Computed values

- monoclinic AgBi₂S₃Cl [No. 11], (010) surface plane, 9.9 Å thick: PBEsol+D3(BJ) (remark: doubtful: it includes the strain energy of another functional's geometry) E_surf 0.8 J m⁻²
- hexagonal Ti₄NiGaN₂ [No. 187], (11-20) surface plane, 5.9 Å thick: DFT (PBEsol) E_surf 2.2 J m⁻²
- tetragonal CaTi₂Ir₂ [No. 139], (100) surface plane, 6.3 Å thick: hybrid DFT (HSE06) (remark: doubtful: it includes the strain energy of another functional's geometry) E_surf 1.8 J m⁻²
- L12 AgCu3 [Pm-3m], (111) surface, 8.6 Å film: EAM (force field) E_surf 1.3 J m⁻²